Computed values

β-silicon nitride, O_{i} defect, charge +1, spin 1/2, about C1 symmetry, nucleus: N with 3 Si at 1.70 to 1.75 Å, 3.29 Å from the atom with the most spin by PBEsol on HSE06 geometries -> ¹⁴N Fermi contact hyperfine constant 5.22 MHz, ¹⁴N dipolar HFCC A_dip (A∥ = A_iso + 2A_dip) 1.53 MHz, CQ(¹⁴N) -2.03 MHz, integrated spin magnetization in the atom's Voronoi volume 0.028 electrons
hydroxylated bixbyite In2O3(111), with 3.4 bridging OH per nm², reaction O-H* + ZnCl2 → O-ZnCl* + HCl (first ligand exchange), 1.78 nm² cell by r²SCAN+rVV10 -> r(Zn-O), bond formed, in the product geometry 1.89 Å